First-principles data

[transition-state theory on rev-vdW-DF2//r²SCAN+rVV10] clean W(110) surface, reaction WOCl4 → WOCl3* + Cl* at a full inhibitor layer of aniline (bound by aniline → C6H6N* + ½ H2; 2.7 per nm²), 1.48 nm² periodic slab, gas held at 10 Pa (remark: not checked against measurements; each molecule is taken to wait as the bound ion; from a constrained structure, not a true saddle; the adsorbed precursor is ionized, so this holds only at about one per cell; with estimated vibrations): Ea(from adsorbed state, 400 °C) in the Arrhenius rate law = 0.46 eV, log10 of the rate constant from the adsorbed state in s⁻¹ at 400 °C = 8.8, log10 of the forward rate per site in s⁻¹ at 400 °C, ignoring the reverse reaction = 4.0
[transition-state theory on HSE06-D3(BJ)//r²SCAN+rVV10] a-HfO2 slab with 6.7 surface OH per nm², reaction O-H* + Si2H6 → O-SiH2(SiH3)* + H2, 1.19 nm² periodic slab, gas held at 10 Pa (remark: r2SCAN+rVV10 missed its lab check on sticking probabilities; one patch of a glass that a learned potential made): Ea(from adsorbed state, 250 °C) in the Arrhenius rate law = 0.69 eV, log10 of the rate constant from the adsorbed state in s⁻¹ at 250 °C = 4.1, log10 of the rate constant of the reverse reaction in s⁻¹ at 250 °C = 4.5, log10 of the reaction probability at 250 °C = -4.6
[transition-state theory on rev-vdW-DF2//r²SCAN+rVV10] clean Mo(110) surface, reaction InCp → C5H4In* + H* (by C-H scission; InCp = (cyclopentadienyl)indium) at a full inhibitor layer of butanethiol (bound by BuSH → C4H9S* + ½ H2; 5.9 per nm²), less one molecule per cell,, 1.54 nm² periodic slab, gas held at 10 Pa (remark: not checked against measurements; from a constrained structure, not a true saddle; the top may be a constrained point on the way into the layer; with estimated vibrations): Ea(from adsorbed state, 250 °C) in the Arrhenius rate law = 0.73 eV, log10 of the rate constant from the adsorbed state in s⁻¹ at 250 °C = 5.0, log10 of the rate constant of the reverse reaction in s⁻¹ at 250 °C = -0.3, log10 of the reaction probability at 250 °C = -9.0
[transition-state theory on r²SCAN+rVV10] bare Cu(111), reaction [C2H3O2]* + HfCpCl3 → Cl* + [C2H3O2]Hf(C5H5)Cl2* (HfCpCl3 = trichloro(cyclopentadienyl)hafnium) at a full inhibitor layer of acetic acid (bound by AcOH → C2H3O2* + ½ H2; 6.7 per nm²), 1.48 nm² cell, gas at 10 Pa (remark: not checked against measurements; with estimated vibrations): Ea(from adsorbed state, 250 °C) in the Arrhenius rate law = 0.64 eV, log10(A / s⁻¹) for the reaction from the adsorbed state at 250 °C = 12.7, log10 of the rate constant from the adsorbed state in s⁻¹ at 250 °C = 6.5, log10 of the rate constant of the reverse reaction in s⁻¹ at 250 °C = 0.2, log10 of the forward rate per site in s⁻¹ at 250 °C, ignoring the reverse reaction = -4.0
[transition-state theory on optB88-vdW//r²SCAN+rVV10] bare Ru(0001), reaction Ru(tmm)(CO)3 → C7H5O3Ru* + H* (by C-H scission; Ru(tmm)(CO)3 = tricarbonyl(trimethylenemethane)ruthenium) at a full inhibitor layer of pinacolborane (bound by HBpin → BC6H12O2* + ½ H2; 2.5 per nm²), 1.57 nm² cell, gas at 10 Pa (remark: not checked against measurements; from a constrained structure, not a true saddle; the inhibitors move aside, over an unknown barrier; the top may be a constrained point on the way into the layer; with estimated vibrations): Ea(from adsorbed state, 250 °C) in the Arrhenius rate law = 1.98 eV, log10 of the rate constant from the adsorbed state in s⁻¹ at 250 °C = -7.0, log10 of the rate constant of the reverse reaction in s⁻¹ at 250 °C = 3.3, log10 of the reaction probability at 250 °C = -20.4
[transition-state theory on r²SCAN+rVV10] pristine TiN(100), reaction AlH3(NMe3) → AlH3* + NMe3* (AlH3(NMe3) = trihydrido(trimethylamine)aluminium), 1.16 nm² periodic slab, gas held at 10 Pa (remark: this method missed its lab check on sticking probabilities; a lower path may exist; its electronic state is in doubt; the saddle may be that of another motion): Ea(from adsorbed state, 250 °C) in the Arrhenius rate law = 0.58 eV, log10(A / s⁻¹) for the reaction from the adsorbed state at 250 °C = 13.9, log10 of the rate constant from the adsorbed state in s⁻¹ at 250 °C = 8.3, log10 of the rate constant of the reverse reaction in s⁻¹ at 250 °C = 6.2, log10 of the forward rate per site in s⁻¹ at 250 °C, ignoring the reverse reaction = 4.4
[transition-state theory on rev-vdW-DF2//r²SCAN+rVV10] a-SiO2 slab with 4.1 surface OH per nm², reaction O-[C10H23Si]* + MoCl5 → O-MoCl4* + [C10H23Si]Cl at a full inhibitor layer of (dimethylamino)dimethyl(octyl)silane (bound by SiMe2(nOct)(NMe2) + H* → SiC10H23* + C2H7N; 2.8 per nm²), 1.45 nm² periodic slab, gas held at 10 Pa (remark: not checked against measurements; one patch of a glass that a learned potential made; the slab has a lower form; with estimated vibrations): Ea(from adsorbed state, 400 °C) in the Arrhenius rate law = 2.54 eV, log10 of the rate constant from the adsorbed state in s⁻¹ at 400 °C = -6.8, log10 of the rate constant of the reverse reaction in s⁻¹ at 400 °C = 5.6, log10 of the reaction probability at 400 °C = -18.5
[transition-state theory on HSE06-D3(BJ)//r²SCAN+rVV10] Si(100)-(2×1), with one Cl on each dimer atom, reaction Cl* + Hf(MeCp)2Me(OMe) → Me* + Hf(MeCp)2Cl(OMe) (Hf(MeCp)2Me(OMe) = methoxo(methyl)bis(methylcyclopentadienyl)hafnium), 1.18 nm² cell, gas at 10 Pa (remark: r2SCAN+rVV10 missed its lab check on sticking probabilities; a lower path may exist; the saddle covers only part of the step): Ea(from adsorbed state, 250 °C) in the Arrhenius rate law = 0.71 eV, log10 of the rate constant from the adsorbed state in s⁻¹ at 250 °C = 5.0, log10 of the rate constant of the reverse reaction in s⁻¹ at 250 °C = -6.2, log10 of the reaction probability at 250 °C = -7.9
[transition-state theory on optB88-vdW//r²SCAN+rVV10] amorphous Al2O3 with 7.2 OH per nm², reaction O-H* + Hf(OiPr)4 → O-Hf(OiPr)3* + iPrOH (Hf(OiPr)4 = tetraisopropoxohafnium), 2.22 nm² cell, gas at 10 Pa (remark: r2SCAN+rVV10 missed its lab check on sticking probabilities; a lower path may exist; includes a surface proton's move; one patch of a glass that a learned potential made; the slab has a lower form): Ea(from adsorbed state, 250 °C) in the Arrhenius rate law = 0.27 eV, log10 of the rate constant from the adsorbed state in s⁻¹ at 250 °C = 9.9
[transition-state theory on r²SCAN+rVV10] amorphous Si3N4 with 4.3 NH2 and 4.3 NH per nm², reaction N-H* + Hf(NMe2)4 → N-Hf(NMe2)3* + HNMe2 (Hf(NMe2)4 = tetrakis(dimethylamido)hafnium) at a full inhibitor layer of phenol (bound by phenol → C6H5O* + H*; 1.7 per nm²), less one molecule per cell,, 1.16 nm² cell, gas at 10 Pa (remark: not checked against measurements; its edge-sharing tetrahedra may be unusually reactive; one patch of a glass that a learned potential made; the slab has a lower form; with estimated vibrations): Ea(from adsorbed state, 250 °C) in the Arrhenius rate law = 0.36 eV, log10(A / s⁻¹) for the reaction from the adsorbed state at 250 °C = 13.1, log10 of the rate constant from the adsorbed state in s⁻¹ at 250 °C = 9.7, log10 of the rate constant of the reverse reaction in s⁻¹ at 250 °C = 9.2, log10 of the reaction probability at 250 °C = -2.5
[transition-state theory on optB88-vdW//r²SCAN+rVV10] (0001) facet of wurtzite-type ZnO bearing 5.6 bridging hydroxyl (OH) groups per square nanometer, reaction [C4H9S]* + MoO2Cl2 → Cl* + [C4H9S]MoO2Cl at a full inhibitor layer of butanethiol (bound by BuSH + OH* → C4H9S* + H2O; 5.5 per nm²), less one molecule per cell,, 1.44 nm² periodic slab, gas held at 10 Pa (remark: not checked against measurements; from a constrained structure, not a true saddle; the polar slab has an unscreened field; the top may be a constrained point on the way into the layer; with estimated vibrations): Ea(from adsorbed state, 400 °C) in the Arrhenius rate law = 0.77 eV, log10 of the rate constant from the adsorbed state in s⁻¹ at 400 °C = 5.3, log10 of the reaction probability at 400 °C = -8.4
[transition-state theory on optB88-vdW//r²SCAN+rVV10] bare c-TaN(100) (distorted), reaction Ru(EtCp)(dmpd) → C14H19Ru* + H* (by C-H scission, on the surface's metal atoms; Ru(EtCp)(dmpd) = (2,4-dimethylpentadienyl)(ethylcyclopentadienyl)ruthenium), 1.54 nm² periodic slab, gas held at 10 Pa (remark: r2SCAN+rVV10 missed its lab check on sticking probabilities; a higher saddle may lie on the way; a structure isn't fully relaxed; crowded by its periodic images; its electronic state is in doubt; other bonds change too; the adsorbed molecule has a nearly broken bond; the ideal slab's distortion is peculiar to this cell): Ea(from adsorbed state, 250 °C) in the Arrhenius rate law = 1.56 eV, log10 of the rate constant from the adsorbed state in s⁻¹ at 250 °C = -0.5
[transition-state theory on optB88-vdW//r²SCAN+rVV10] wurtzite CoO(0001) with 5.7 bridging OH per nm² (a model of cobalt's native oxide), reaction O-H* + Hf(NMe2)4 → O-Hf(NMe2)3* + HNMe2 (Hf(NMe2)4 = tetrakis(dimethylamido)hafnium) at a full inhibitor layer of 3-hexyne (bound by hexyne + H* → C6H11*; 2.8 per nm²), less one molecule per cell,, 1.40 nm² cell, gas at 10 Pa (remark: not checked against measurements; from a constrained structure, not a true saddle; the top may be a constrained point on the way into the layer; this method nearly closes the oxide's gap; with estimated vibrations): Ea(from adsorbed state, 250 °C) in the Arrhenius rate law = 0.79 eV, log10 of the rate constant from the adsorbed state in s⁻¹ at 250 °C = 4.4, log10 of the rate constant of the reverse reaction in s⁻¹ at 250 °C = -0.4, log10 of the reaction probability at 250 °C = -4.3